DFT results

Hf$_3$GeC (Cmcm), using the Hf$_3$SiC cell parameters by r2SCAN+rVV10 => density of electronic states g(E) within roughly 0.2 eV on either side of the Fermi level 0.444 states/eV per atom
Hf$_4$Se$_4$Te$_3$S (P3m1) by HSE03 => computed electronic band gap 0.34 eV
Mg$_2$Cd$_2$Se$_3$S (P1) by rev-vdW-DF2 => CBM effective mass 0.14 m_e
Li$_4$AuNI$_2$ (Immm) by DFT-PBEsol => cell volume per atom 20.6 Å³/atom
Co3N (P6322), +1.5% uniaxial strain along [0001], other dimensions held by MACE-MPA-0 (machine-learned potential) => E$_{strained}$ − E$_{unstrained}$ 1.898 meV atom⁻¹, uniaxial stress (tension positive) 4.228 GPa
Cs$_5$AgI$_4$ (I4/mmm) by DFT-HSE06 => computed E$_g$ (direct) 2.125 eV
aluminum niobate (AlNbO$_4$) (Pnc2) by HISS => cell volume per atom 9.9 Å³/atom
GdSiO (C2/m) by r2SCANh => magnetic moment per atom 0.00 μB/atom
TaNb$_3$CN$_3$ (P3m1) by DFT-PBEsol => lowest zone-centre optic mode frequency (negative when imaginary) 53.20 cm⁻¹
CoNiCu (P4mm) by DFT-r2SCAN => ΔE$_f$ 0.08 eV per atom
Mo$_2$Ge (P4/nmm), using the Ti$_2$Ge cell parameters by DFT-r2SCAN => density of electronic states g(E) within roughly 0.2 eV on either side of the Fermi level 0.748 states/eV per atom
BaAgInSn$_2$ (Imm2) by DFT-HSE06 => cell volume per atom 28.8 Å³/atom
HgAlSCl (P3m1) by PET-MAD-S 1.6+D3(BJ) (machine-learned potential) => cell volume per atom 25.7 Å³/atom
BiAsSe (C2/m), at 1.5 GPa by BEEF-vdW => cell volume per atom 28.3 Å³/atom
KTlTe$_2$ (I4/mcm) by r2SCAN+D3(BJ) (remark: doubtful: the gap is so narrow that the bands may be inverted) => CBM effective mass 0.18 m_e
ScNb$_2$Al (P4/mmm) by optB88-vdW (remark: doubtful) => Fermi velocity averaged over the Fermi surface 2.686 10⁵ m/s
rock salt indium arsenide (Fm-3m), -1.5% uniaxial strain parallel to [110] by DFT-HSE06 => lowest zone-centre optic mode frequency (negative when imaginary) 105.9 cm⁻¹
TiTaRu$_4$Al$_2$ (P4/mmm) by AM05 => density of electronic states g(E) within roughly 0.2 eV on either side of the Fermi level 0.624 states/eV per atom
Cd2Ge2AsP2Sb (C2) by B3LYP+SOC => cell volume per atom 26.5 Å³/atom
Na$_2$AlF$_5$ (P4/mmm) by MS0 => ΔE$_f$ -3.16 eV per atom
Ti$_2$Pt$_2$GePb (R3m) by DFT-r2SCAN (remark: doubtful) => static dielectric constant κ 25.4
HfAsP (P4/nmm) by DFT-r2SCAN => computed electronic band gap 0.00 eV
WSeTe (P-3m1) by MGGAC => density of electronic states g(E) within roughly 0.2 eV on either side of the Fermi level 0.390 states/eV per atom
CuZnIn (F-43m) by DFT-r2SCAN => density of electronic states g(E) within roughly 0.2 eV on either side of the Fermi level 0.318 states/eV per atom, Fermi velocity averaged over the Fermi surface 13.23 10⁵ m/s, orientationally averaged unscreened plasma frequency 9.177 eV, orientationally averaged ρλ figure of merit 7.954 10⁻¹⁶ Ω m²